We ran r²SCAN-D4/SMD//B3LYP-D4 on the hydrolysis of the Si–O bond of Si(OH)F2-OH in aqueous solution (3 further explicit waters, in pure water, associative path) (remark: this method missed its lab check) and found that its activation free energy at 25 °C (largest rise from the reactants or any earlier minimum) is 25.7 kJ/mol and its log₁₀(k_TST/s⁻¹) per bond (pure H₂O, 25 °C) is 8.3.
When Si–O bond rupture on acid hydrolysis of Si(OH)3-OH with H3O⁺ in aqueous medium (1 further explicit water, etchant at 1 mol/L, associative path) is calculated with ωB97M-V/SMD//B3LYP-D4 (remark: this method missed its lab check; with so few waters the barrier may be far off), the activation free energy at 25 °C (largest rise from the reactants or any earlier minimum) is 55.9 kJ/mol, the log10 of the per-bond transition state theory rate in s⁻¹ at 25 °C in 1 M etchant is 3.0 and the log_10 of the per-bond second-order Eyring rate constant (M⁻¹ s⁻¹) at 25 °C in the dilute limit is 3.0.
We ran PBE0-D3(BJ)/SMD//B3LYP-D4 on the aqueous oxidation of the Si-Sb bond of SiH2(OH)-SbH2 (a cluster model of antimony-doped silicon) by peracetic acid (3 further explicit waters, etchant at 1 mol/L, an alternative to the lowest path found, multistep oxidation) (remark: this method missed its lab check) and found that its activation free energy at 25 °C (largest rise from the reactants or any earlier minimum) is 87.0 kJ/mol.
We ran PBE0-D3(BJ)/SMD//B3LYP-D4 on the aqueous cleavage of the Ge-F bond of Ge(OH)3-F by F⁻ (3 further explicit waters, etchant at 1 mol/L, associative path) (remark: this method missed its lab check) and found that its activation free energy at 25 °C (largest rise from the reactants or any earlier minimum) is 30.0 kJ/mol and its log10 of the per-bond transition state theory rate in s⁻¹ at 25 °C in 1 M etchant is 7.5.
When the breaking of the Ge-O bond in a cluster model of GeO, Ge(OH)-OGeOH, by aqueous H2O2 along a pathway that preserves the latter's O-O bond (3 further explicit waters, etchant at 1 mol/L, associative path) is calculated with LC-ωPBE-D3(BJ)/SMD//B3LYP-D4 (remark: this method missed its lab check), the maximum Gibbs energy rise from the reactants or any on- or off-path minimum to a later transition state at 25 °C is 35.1 kJ/mol and the log10 of the per-bond transition state theory rate in s⁻¹ at 25 °C in 1 M etchant is 6.7.
When the reaction of H3O⁺(aq) with the AlP model cluster AlCl2(H2O)-PH2 that hydrolyzes the Al–P bond (3 further explicit waters, etchant at 1 mol/L, hydrolysis) is calculated with LC-ωPBE-D3(BJ)/SMD//B3LYP-D4 (remark: this method missed its lab check; the metal has fewer neighbors than in many solids, so may react far more easily than its film; the metal may hold too few waters; ωB97M-V's barriers on metals are below measured ones), the activation free energy at 25 °C (largest rise from the reactants or any earlier minimum) is 34.7 kJ/mol and the log10 of the per-bond transition state theory rate in s⁻¹ at 25 °C in 1 M etchant is 6.7.
When Si–Si bond scission by HF2⁻ in water for the silicon model cluster Si(SiH3)F2–SiH3 (6 further explicit waters, etchant at 1 mol/L, associative path) is calculated with LC-ωPBE-D3(BJ)/SMD//B3LYP-D4 (remark: this method missed its lab check; rough, as its top isn't a saddle; B3LYP-D4 and ωB97M-V disagree, so the saddle may be misplaced), the activation free energy at 25 °C (largest rise from the reactants or any earlier minimum) is 65.9 kJ/mol and the log10 of the per-bond transition state theory rate in s⁻¹ at 25 °C in 1 M etchant is 1.2.
We ran LC-ωPBE-D3(BJ)/SMD//B3LYP-D4 on aqueous-phase Si–Br bond cleavage by H2O in a Si(SiH3)3–Br cluster representing silicon after halogen etching (2 further explicit waters, in pure water, associative path) (remark: this method missed its lab check; rough, as its top isn't a saddle) and found that its activation free energy at 25 °C (largest rise from the reactants or any earlier minimum) is 27.2 kJ/mol and its log₁₀(k_TST/s⁻¹) per bond (pure H₂O, 25 °C) is 8.0.
When the reaction of H3O⁺(aq) with the low-k SiOCH model cluster Si(OH)3-CH3 that hydrolyzes the Si–C bond (4 further explicit waters, etchant at 1 mol/L, an alternative to the lowest path found, direct path with no adduct) is calculated with PBE0-D3(BJ)/SMD//B3LYP-D4 (remark: this method missed its lab check; probably too high, as the hydronium must stay beside the bond), the activation free energy at 25 °C (largest rise from the reactants or any earlier minimum) is 165.4 kJ/mol.
We ran PBE0-D3(BJ)/SMD//B3LYP-D4 on aqueous-phase scission of the germanium–oxygen bond in Ge(OH)3-OGe(OH)3 (a molecular model for GeO2) by the OH⁻ ion (no further explicit waters, etchant at 1 mol/L, associative path) (remark: this method missed its lab check; with so few waters the barrier may be far off) and found that its activation free energy at 25 °C (largest rise from the reactants or any earlier minimum) is 29.7 kJ/mol and its log10 of the per-bond transition state theory rate in s⁻¹ at 25 °C in 1 M etchant is 7.6.
We ran LC-ωPBE-D3(BJ)/SMD//B3LYP-D4 on the aqueous oxidation of the Ge-Si bond of Ge(OH)F2-SiH3 (a cluster model of SiGe) by HO2⁻ (3 further explicit waters, etchant at 1 mol/L, an alternative to the lowest path found, multistep oxidation) (remark: this method missed its lab check; rough, as a constrained structure stands in for a saddle; ωB97M-V's barriers for Ge and SiGe are far above those from measured etch rates) and found that its activation free energy at 25 °C (largest rise from the reactants or any earlier minimum) is 108.2 kJ/mol.
We ran DLPNO-CCSD(T)/CBS//B3LYP-D4 plus ωB97M-V/SMD solvation on the Si-Br cleavage reaction between the OH⁻ anion and halogen-etched silicon in aqueous media (cluster model: Si(SiH3)3-Br) (no further explicit waters, etchant at 1 mol/L, direct path with no adduct) (remark: this method missed its lab check; rough, as its top isn't a saddle; with so few waters the barrier may be far off) and found that its activation free energy at 25 °C (largest rise from the reactants or any earlier minimum) is 20.9 kJ/mol and its log10 of the per-bond transition state theory rate in s⁻¹ at 25 °C in 1 M etchant is 9.1.